Calculated properties

formula & symmetry & system & theory & remark & result \\
\hline
3C-silicon carbide & - & N interstitial (N_i), 3C polytype, charge 0, C2v symmetry, local vibrational mode: the highest of 4, mainly a stretch of C-N & r²SCAN & - & isotopic shift in harmonic frequency on replacing the defect's ¹⁴N with ¹⁵N -20.0 cm^-1; ¹²C→¹³C isotope shift of the harmonic frequency for one C atom 1.39 Å from the defect's N -26.9 cm^-1 \\
α-quartz GeO2 & P3121 & N on O's site next to interstitial H, in its lowest form at each charge & HSE & the supercell may bias an open shell's anisotropy; not checked against measurements & (+1/0) charge transition level above the VBM at -1.5% hydrostatic volume change 1.379 eV; (+1/0) charge transition level above the VBM at +1.5% hydrostatic volume change 1.356 eV; thermodynamic transition level ε(+1/0) relative to the valence band maximum under -2% biaxial strain in the (001) plane 1.399 eV; thermodynamic transition level ε(+1/0) relative to the valence band maximum under +2% biaxial strain in the (001) plane 1.316 eV; ε(+1/0) − E_VBM for the lowest-energy orientation under [100] uniaxial stress at -1% strain 1.378 eV; ε(+1/0) − E_VBM for the lowest-energy orientation under [100] uniaxial stress at +1% strain 1.357 eV \\
adsorbate-free bixbyite In2O3(111) & - & etch step (*Cl)2(*O)2(*OH)InCl → the surface without it + InCl3(g) (InCl3 leaving; once the site has reacted with 3 HCl), 1.78 nm² cell & RPBE//r²SCAN+rVV10 & not checked against measurements; it's only for a move to another site; other bonds change too & ΔE to the adsorbed products, before desorption -0.89 eV \\
zinc-blende ZnS & F-43m & vacancy on the S sublattice (V_S), net spin 0 μB at charge 0 and 1 μB at charge -1 & HISS & from an extrapolated curve; such barriers missed their lab check, and real ones can be far lower & Marcus barrier height for electron trapping at the defect with charge 0 0.06 eV; Marcus activation energy for hole capture by the defect in charge state -1 1.95 eV \\
ordered Hf0.5Zr0.5O2 & Pc & F-Ti pair (F_O–Ti_Hf), polar orthorhombic phase, Hf and Zr in alternate (001) planes, charge +2, spin 1/2, on the O site with 1 Hf and 2 Zr at a mean 2.11 Å, about C1 symmetry, nucleus: Ti with 6 O at 1.88 to 2.11 Å and 1 F at 2.44 Å, part of the defect, 2.1 Å from the atom with the most spin & PBEsol on HSE06 geometries & transition-metal guests' couplings missed their lab check; the orbital term is left out, and may be large & A_dip(⁴⁷Ti) (A∥ = A_iso + 2A_dip) 0.17 MHz \\
Ge dangling bond with two Ge and one O back bonds near the Ge(001)/HfO2 interface & - & 0.4 Å into the Ge from interface 2, the lower (001) face of Ge against HfO2, total charge 0, reaction: Ge-H + H′2 → Ge-H′ + HH′ & HSE & one path at one site in one model; an end point may not be fully relaxed; the climb out of an intermediate well exceeds this barrier; more than one step, with one saddle converged; not checked against measurements & reverse energy barrier 0.54 eV \\
zinc-blende CdTe & F-43m & Br on Te's site next to a vacancy of Cd, charge -1, atom: Cd with 3 Te at 2.82 Å and 1 Br at 2.84 Å, 2.8 Å from the defect & PBEsol ΔSCF on r²SCAN geometries & such values missed their lab check, which had only other elements & ΔEB(Cd 3d) relative to the perfect crystal 0.02 eV \\
platinum silicide & Pnma & decohesion between adjacent (100) planes, MnP-type structure, axes b < a < c, cut between atomic planes 0.81 Å apart, with Si outermost on both sides & RPBE on rescaled r²SCAN geometries & not checked against measurements; in r2SCAN the structure is unstable, or nearly so, even before it's strained; another cut of this plane is weaker & ideal cleavage strength (rigid separation, estimated at the opening where the r2SCAN stress peaks) 23.6 GPa \\
cyclo[C(CH2)CHCHCHCH]_ad + O_ad → cyclo[C(CH)CHCHCHCH]_ad + OH_ad on the (100) surface of Rh & - & - & harmonic transition-state theory on optB88-vdW//rev-vdW-DF2 & the same calculation in rev-vdW-DF2 missed its lab check on barriers & base-10 logarithm of the per-site forward rate constant in s⁻¹ at 200 °C and unit coverages -1.9; base-10 logarithm of the per-site forward rate constant in s⁻¹ at 300 °C and unit coverages 0.6; base-10 logarithm of the per-site forward rate constant in s⁻¹ at 400 °C and unit coverages 2.4; log10(k_rev/s⁻¹) at 300 °C, per site at unit coverages 3.5 \\
copper (111) (clean starting surface, added chlorine coverage 6.1 nm⁻²) & - & recoil ejection of CuCl from the surface, kick along the outward normal to the group CuCl as a whole with ligands that it shared with its neighbours, which has 9 Cu-Cu and 2 Cl-Cu bonds to the surface and whose Cu lies 1.86 Å below the highest atom, 0.66 nm² cell at 0 K, one trajectory after a recoil of 6.766 eV & r²SCAN molecular dynamics & - & CuCl displacement along the outward normal at t = 125.63 fs 3.55 Å; CuCl displacement along the outward normal at t = 147.58 fs 4.02 Å; CuCl displacement along the outward normal at t = 176.81 fs 4.57 Å; CuCl displacement along the outward normal at t = 203.26 fs 5.00 Å; CuCl displacement along the outward normal at t = 243.45 fs 5.52 Å; CuCl displacement along the outward normal at t = 292.35 fs 6.02 Å \\
zinc-blende Si0.5Ge0.5 & F-43m & substitutional Zn on the Si site (Zn_Si), an ordered alloy, net spin 2 μB at charge 0 and 1 μB at charge -1 & HISS & the spin is unsure; such values missed their lab check & E(q = 0, Req of q = -1) − E(q = 0, Req of q = 0) 0.03 eV; Huang–Rhys factor S for relaxation in charge state 0 from the geometry of charge state -1 1.9; ħω_eff, charge state q = 0, along the 0/-1 configuration coordinate 16 meV; E(q = -1, Req of q = 0) − E(q = -1, Req of q = -1) 0.13 eV; Huang–Rhys factor S for relaxation in charge state -1 from the geometry of charge state 0 6.4; ħω_eff, charge state q = -1, along the 0/-1 configuration coordinate 21 meV \\
gold & Fm-3m & vacancy-assisted Mo migration, on Au's site, paired with a vacancy of Au & optB86b-vdW on r²SCAN geometries & not checked against measurements & barrier to long-range 3D migration 1.44 eV; E_saddle,max (solute hops) − E_min (solute–vacancy pair) 1.44 eV; impurity–vacancy binding energy (positive if attractive) 0.03 eV \\
gaseous Al(NH2) & - & name: amidoaluminium & binary-encounter-Bethe (BEB) theory on G0W0 levels//ωB97X-D3(BJ) & not checked against measurements & 70 eV total electron ionisation (EI) cross-section 6.59 Å²; 100 eV total electron ionisation (EI) cross-section 6.10 Å²; 200 eV total electron ionisation (EI) cross-section 4.55 Å²; 500 eV total electron ionisation (EI) cross-section 2.55 Å²; 1000 eV total electron ionisation (EI) cross-section 1.52 Å² \\
amorphous indium zinc oxide with an atomic In:Zn ratio of 2:1 & - & O atom (bonded to 3 In and 1 Zn at 2.07 to 2.16 Å), defect-free, quenched sample 5 & r²SCAN with semicore states & such values missed their lab check; a learned potential made the glass & oxygen-17 quadrupolar coupling C_Q -2.14 MHz \\
gas-phase protolysis PtH2(CH3)Cp + H2 → PtH3Cp + CH4 & - & - & PW6B95-D3(BJ)//ωB97X-D3(BJ) & the same calculation in ωB97M-V missed its lab check on transition metals' reaction enthalpies & H(products) − H(reactants) at 298 K -84.0 kJ/mol \\
all-amorphous HfO2-on-Al2O3 stack & - & O atom (bonded to 1 Al at 1.75 Å and 2 Hf at 2.08 to 2.13 Å; 2.1 Å from the defect's centre; 0.6 Å into the amorphous Al2O3 from the interface) at an O vacancy (charge +2; 1.9 Å into the amorphous Al2O3 from the interface) in a stack & PBEsol ΔSCF on HSE06 geometries & atoms' shifts narrowly missed their lab check; one small model of the interface; includes a wider rearrangement of the stack & ΔBE(O 1s) vs. the interior mean of defect-free amorphous Al2O3 -0.07 eV; oxygen 1s chemical shift excluding final-state screening, referred to the average photoemission line inside the amorphous Al2O3 film without the defect 0.37 eV; ΔBE(O 1s), final-state component, w.r.t. avg. BE inside defect-free a-Al2O3 -0.44 eV \\
the reaction Ni(iPr-amd)2* → Ni(CH3CH(CH2)NC(CH3)NCH(CH3)CH3)(iPr-amd)* + H* on Al/Ni-terminated NiAl(110) precovered with 1.8 CH3CH(CH2)CH3 per nm² & - & 1.64 nm² cell, iPr-amd: N,N'-diisopropylacetamidinate & RPBE//rev-vdW-DF2 & the reactant is unbound in this method, so this means little & ETS − EIS, with the adsorbed reactant as initial state 1.18 eV \\
nitrided SiO2 on the (11-20) face of 4H-SiC & - & N atom (bonded to 1 C at 1.56 Å and 2 Si at 1.77 to 1.80 Å; bonded to the added C; 1.1 Å into the 4H-SiC from the interface) at C on Si's site (charge 0; 2.3 Å into the 4H-SiC from the interface) in a stack & r²SCAN ΔSCF on HSE06 geometries & atoms' shifts narrowly missed their lab check; one small model of the interface & N 1s BE (vs. 4H-SiC VBM, calibrated to one measured line) 396.86 eV \\
Al/Ta-codoped ZrO2 in the antipolar Pbca phase, 6.25 cation% Al and 6.25 cation% Ta & - & clamped to the polar phase's (001) plane at +2% biaxial strain, in its own lowest orientation, one quasi-random Zr28Al2Ta2O64 cell & r²SCAN+rVV10 & not checked against measurements & total energy minus that of the monoclinic film 77.3 meV per formula unit \\
2H-molybdenum diselenide & - & substitutional Ni on the Mo site (Ni_Mo) & HSE & - & r_min(Ni–Se), charge state q = +1 2.33 Å; Ni off-site displacement, q = +1 0.42 Å; r_min(Ni–Se), charge state q = 0 2.31 Å; Ni off-site displacement, q = 0 0.62 Å; r_min(Ni–Se), charge state q = -1 2.30 Å; Ni off-site displacement, q = -1 0.64 Å \\
amorphous indium gallium zinc oxide with an atomic ratio of In:Ga:Zn = 3:1:2 & - & O atom (neighbours In at 2.13 Å (which has 5 O), In at 2.17 Å (5 O), Zn at 2.20 Å (5 O), In at 2.22 Å (5 O)), defect-free, quenched sample 7, 1 eV broadening, energy scale calibrated to ZnO's measured peak & r²SCAN with a full core hole & such values missed their lab check; a learned potential made the glass & X-ray absorption onset E_onset at the O K edge (0.25 Mb criterion) 530.75 eV; O K-edge XAS centroid (528–548 eV) 538.30 eV; location of the 1st of 3 maxima in the O K-edge absorption cross-section 532.3 eV; O K-edge absorption peak energy (2nd of 3 peaks) 537.2 eV; O K-edge absorption peak energy (3rd of 3 peaks) 540.2 eV \\
chlorine interstitial (Cl_i) in amorphous Ga-Zn oxide with Ga:Zn = 5:1 & - & - & r²SCAN & a learned potential made the glass; not checked against measurements; a lower hop is often missed; one hop doesn't show how mobile it is & site-to-site standard deviation of the lowest single-hop migration barrier of Cl in charge state -1 0.52 eV \\
titanium monosilicide & Pnma & freestanding 0.48-nm-diameter nanowire oriented along the [001] direction, 6 atoms per repeat, as Ti3Si3, 300 K, current along the wire & PBEsol on rescaled r²SCAN geometries & not checked against measurements; partly reconstructed from the ideal cut; functionals differ widely on its moments; gapped, so only thermal carriers conduct and the value is very unsure & ballistic Landauer conductance 1.38 G₀; ballistic conductance per unit area 0.611 ×10¹⁵ S/m²; ballistic conductance per unit area relative to bulk 2.49; ratio of electrical conductivity to that of the bulk for a common constant relaxation time 1.73 \\
gas-phase dissociative electron attachment e⁻ + S(NEt2)2 → S(NEt2)⁻ + NEt2 & - & - & ωB97M-V//ωB97X-D3(BJ) & not checked against measurements & thermodynamic energy threshold E_thr at 0 K 0.75 eV \\
zinc-blende BP & F-43m & interstitial Pd & DD-RSH-CAM & a lower state may be missing; less sure for a partly filled d or f shell; this method missed its lab check & (+/0) level relative to the valence band maximum 0.20 eV; (+/0) level's depth below the conduction band minimum 1.75 eV \\
Co6 adsorbed on clean wurtzite ZnO(10-10) & - & lowest form found, unreacted with the surface & rev-vdW-DF2 & the same calculation in r2SCAN+rVV10 missed its lab check; a larger cell may hold a lower, longer shape; rests on an intact structure that is metastable against reacting with the surface; the flat form isn't level & cluster binding energy per atom vs. separated adatoms on the surface (positive = bound) 0.97 eV; detachment energy of one atom to an isolated adatom 1.26 eV; E_form per atom (vs. bulk metal) 1.61 eV; average energy per atom needed to remove all atoms of the cluster from the surface to vacuum as free atoms 3.56 eV; E_4 + E_2 − EN (adsorbed clusters, N the total number of atoms) 1.64 eV; E_3 + E_3 − EN (adsorbed clusters, N the total number of atoms) 1.40 eV \\
beta-Ga2O3 & - & Tc on Ga's site, charge +3, spin 1/2, on the Ga site with 4 O at a mean 1.84 Å, about Cs symmetry, nucleus: O with 1 Tc at 1.76 Å and 2 Ga at 1.97 to 2.23 Å, 1.76 Å from the atom with the most spin, mean of 2 alike & HSE & - & ¹⁷O A_iso -1.94 MHz; anisotropic ¹⁷O hyperfine coupling constant b (A∥ = a + 2b) -15.0 MHz; ¹⁷O quadrupole coupling constant -3.61 MHz; η_EFG 0.31; atomic spin population (Voronoi partitioning) 0.068 electrons; Np↑ − Np↓ in the atom's PAW sphere 0.042 electrons \\
gaseous Hf(iPr)(NMe2)3 & - & name: tris(dimethylamido)(isopropyl)hafnium & r²SCAN-D4//ωB97X-D3(BJ) & not checked against measurements; the ion is at best metastable & AEA -0.48 eV; vertical electron detachment energy of the anion 0.46 eV \\
rock-salt tantalum carbide & Fm-3m & substitutional Ni on the Ta site (Ni_Ta) & GGA-PBEsol & not checked against measurements & V_rel -0.6 Å^3; formation energy sensitivity to equibiaxial tensile strain in the (001) plane, ∂E_form/∂ε 23 meV/%; formation energy change per unit tensile strain under [100] uniaxial stress 10 meV/% \\
SiH2Br2(ads) → SiH2Br(ads) + Br(ads) on the Mo(321) surface & - & - & harmonic transition-state theory on RPBE//rev-vdW-DF2 & it probably has a faster way to split; the saddle is mainly another motion than the bond's breaking; further bonds break past the saddle & lg(k_fwd/s⁻¹) at 200 °C 12.0; lg(k_fwd/s⁻¹) at 300 °C 12.1; lg(k_fwd/s⁻¹) at 400 °C 12.1; log10(k_rev/s⁻¹) at 300 °C, per site at unit coverages -15.8; log10 of the probability of reaction per surface impingement from the gas at 300 °C -4.2 \\
BN & F-43m & C on N's site next to a vacancy of N, charge +1, spin 1/2, about Cs symmetry, nucleus: B with 1 C at 1.49 Å and 2 N at 1.50 Å, 2.94 Å from the atom with the most spin & DD-PBE0 on HSE06 geometries & - & isotropic component of the boron-11 hyperfine interaction 4.96 MHz; ¹¹B anisotropic hyperfine constant b (A∥ = a + 2b) 4.84 MHz; nuclear quadrupole coupling constant of ¹¹B 4.04 MHz; atomic spin population (Voronoi partitioning) 0.091 electrons \\
complex of one oxygen vacancy and 2 hydrogen atoms near the interface of Al2O3 on Al0.25Ga0.75N(0001) & - & 0.8 Å into the amorphous Al2O3 from interface 1, the Ga face, (0001), of Al0.25Ga0.75N against Al2O3 & HSE & one site in one model; a nearby site is lower; a lower state of another sort isn't counted; a lower structure may be missing; the passivant doesn't stay bonded at the defect; includes a wider rearrangement of the stack; its depth differs with its charge; not checked against measurements & dissociation energy into 2 free H atoms, Fermi level at the VBM of Al0.25Ga0.75N 8.21 eV \\